DFT results

Crystal, Space group, System, Method, Remark, Result
S substituting for Al at the metastable form of the coincidence interface of Al-terminated θ-CuAl2(001) with N-terminated WC-type TaN(0001), -, "solute replacing Al, d = 2.2 Å from the interface plane, solute density 1/1.08 nm⁻², coincidence cell 3:15, twist 15°, ε(TaN) = 0.1%, -3.7%", DFT (r2SCAN), "not checked against measurements; an idealized interface, with no sites tried inside the TaN; the clean interface may be only metastable; a lower structure may exist", segregation energy from substitutional solution in the CuAl2 bulk (negative when the solute is bound) -1.00 eV
"H2O on the Si(100)-(2×1):H surface, one H on every dimer atom", -, "coverage 0.85 × 10¹⁴ cm⁻², molecular state", rev-vdW-DF2//r²SCAN+rVV10, not checked against measurements, E_ads (negative for stable adsorption) -0.21 eV
"amorphous Si3N4 with 4.3 NH2 and 4.3 NH per nm², carrying the product of N-H* + Mo(NMe2)4 → N-Mo(NMe2)3* + HNMe2", -, "reaction Mo(NMe2)3* + H2 → MoH(NMe2)2* + HNMe2, 1.16 nm² cell", r²SCAN+rVV10, one patch of a glass that a learned potential made; the reference surface relaxed to a lower form; the slab has a lower form, Bader charge on the reacting Mo atom in the transition state 1.85 e; Bader charge on the reacting N atom in the transition state -1.18 e
4H-SiC, No. 186, "Fe_Si defect, 4H polytype, charge -1, spin 5/2, on the hexagonal site of Si, about C3v symmetry, nucleus: C with 3 Si at 1.84 to 1.85 Å and 1 Fe at 2.01 Å, 2.01 Å from the atom with the most spin, mean of 3 alike", r²SCAN on HSE06 geometries, -, atomic spin population (Voronoi partitioning) 0.166 electrons
non-crystalline Al2O3 with 7.2 F atoms per square nanometre, -, "reaction Al(OCH3)2* + F* + CH3OH(g) → Al(OCH3)3* + HF(g) at a top Al atom (originally bonded to 2 O and 2 F), 1.11 nm² surface cell", HSE06-D3(BJ)//r²SCAN+rVV10, "not checked against measurements; a state may be metastable; one patch of a glass that a learned potential made; the surface is metastable, as it has a lower form", ligand-uptake reaction energy 0.87 eV
reaction Ir(CO)(PF3)(g) + e⁻ → Ir(CO)⁺(g) + PF3(g) + 2e⁻, -, -, r²SCAN-D4//ωB97X-D3(BJ), not checked against measurements, thermochemical onset at 0 K 10.68 eV
"indium zinc oxide (amorphous, 1 In per 3 Zn)", -, "O atom (bonded to 4 Zn; 3.68 Å from the defect) at an O vacancy holding two H (charge +2; as one H on metal and a hydroxyl; the missing O was bonded to 2 In and 2 Zn; nearest metals Zn at 1.8 Å, Zn at 2.3 Å, In at 2.5 Å, In at 2.6 Å and Zn at 2.8 Å)", HSE06 on r²SCAN geometries, such values missed their lab check; a learned potential made the glass, nuclear quadrupole coupling constant C_Q of ¹⁷O 1.58 MHz
amorphous SiO2 surface bearing 4.1 OH groups per nm², -, "reaction O-H* + (O)2Zr(C5H5)(NMe2)* → (O)3Zr(C5H5)* + HNMe2 (later ligand exchange; following O-H* + ZrCp(NMe2)3 → O-Zr(C5H5)(NMe2)2* + HNMe2 and then O-H* + O-Zr(C5H5)(NMe2)2* → (O)2Zr(C5H5)(NMe2)* + HNMe2; the grafted Zr is bonded to two O of the surface), 1.45 nm² surface cell", transition-state theory on rev-vdW-DF2//r²SCAN+rVV10, r2SCAN+rVV10 missed its lab check on barriers; may be largely strain; one patch of a glass that a learned potential made, "log10 of the rate coefficient for crossing the barrier, in s⁻¹, at 100 °C 11.7; log10 of the rate coefficient for crossing the barrier, in s⁻¹, at 200 °C 11.9; log10 of the rate coefficient for crossing the barrier, in s⁻¹, at 300 °C 12.0; log10 of the rate coefficient for crossing the barrier, in s⁻¹, at 400 °C 12.1"
H_i in a-In-Ga-Zn-O (In:Ga:Zn = 3:2:1), -, "174-atom model no. 7, EF = E_CBM, chemical potential from ½H2", HSE06 (relaxed in HSE06), a learned potential made the glass; not checked against measurements, "site-minimum formation energy, charge +1 -1.20 eV; formation energy of the charge -1 defect at its most stable site, with only hydrides counted in the -1 state 0.98 eV; minimum E_form over sites (q = -1, hydroxyl next to 2 trapped electrons) 0.00 eV"
bare (110) face of tungsten, -, "reaction Mo(CO)6 → Mo(CO)5* + CO* at a full inhibitor layer of 1-hexyne (bound by BuCCH → C6H9* + ½ H2; 5.4 per nm²), less one molecule per cell,, in-plane cell area 1.48 nm², pressure of the gas 10 Pa", transition-state theory on r²SCAN+rVV10, "not checked against measurements; a structure isn't fully relaxed; an upper limit; from a constrained structure, not a true saddle; other bonds change too; the top may be a constrained point on the way into the layer; the true top may be higher; with estimated vibrations", log10 of the reaction probability at 250 °C -20.0
Br-loss channel forming OsBr2⁻ in DEA to gaseous OsBr3, -, -, PBE0-D3(BJ)//ωB97X-D3(BJ), not checked against measurements, thermochemical onset at 0 K -0.03 eV
gas-phase reaction MoO2Br2 + Si(OOH)(OSiH3)3 → MoO2(OOSi(OSiH3)3)Br + HBr, -, second reactant: a molecular model of a hydroperoxide; surface modeled: silica, transition-state theory with Eckart tunneling on r²SCAN-D4//ωB97X-D3(BJ), "not checked against measurements; another of the model's groups binds in the highest saddle, which may lie too low", log10(k∞/cm³ molecule⁻¹ s⁻¹) at 100 °C -19.3; log10(k∞/cm³ molecule⁻¹ s⁻¹) at 200 °C -18.8; log10(k∞/cm³ molecule⁻¹ s⁻¹) at 300 °C -18.4; log10(k∞/cm³ molecule⁻¹ s⁻¹) at 400 °C -18.2
Rb-Ga compound RbGa7, No. 166, at the r2SCAN equilibrium geometry, LAK + Boltzmann transport with a constant mean free path, not checked against measurements, transverse orbital magnetoresistance Δρ/ρ at Bλ = 100 T nm (averaged over three axes) 2.9 %; transverse orbital magnetoresistance Δρ/ρ at Bλ = 1000 T nm (averaged over three axes) 91 %; orbital Δρ∥/ρ0 averaged over three axes at Bℓ = 100 T·nm 2.0 %; orbital Δρ∥/ρ0 averaged over three axes at Bℓ = 1000 T·nm 38 %
BN(C(CH3)(NCH3))(CH3)* + H* formation from BHN(C(CH3)(NCH3))(CH3)* on a (111)-oriented Ni surface, -, -, r²SCAN+rVV10//rev-vdW-DF2, not checked against measurements, ΔrE for separately adsorbed species -0.31 eV
conversion of Al(CH3CH(CH2)CH3)2* and RhCl(PF3)2* into Al(CH3CH(CH2)CH3)2Cl* and Rh(PF3)2* on aluminum/rhodium-terminated RhAl(110), -, -, optB88-vdW//rev-vdW-DF2, "the same calculation in rev-vdW-DF2 missed its lab check; no saddle, as the path falls straight to the products", energy of the highest point on the proposed path relative to the reactants adsorbed separately 0.09 eV
substitutional N on the O site in amorphous In-Ga-O (In:Ga = 1:2), -, "at an O site originally bonded to Ga at 1.79 Å, Ga at 1.83 Å, Fermi level at the conduction band minimum, against ½N2 and ½O2", DD-PBE0, "a learned potential made the glass; not checked against measurements, and a related check on crystals missed; one site in one model", "defect formation energy, q = +1 5.82 eV; defect formation energy, q = -1 3.19 eV"